Computed values

wolframite-type magnesium tungstate in P2/c, neutral W-site vacancy
functional: r2SCAN meta-GGA
change in net magnetic moment per vacancy: 0.00 μ_B